First-principles data

1. SrMg3Se4 in Pm-3m, No. 221: PET-OMAD-S (machine-learned potential) E_mix (ref. MgSe and SrSe, both Fm-3m) 128.7 meV/atom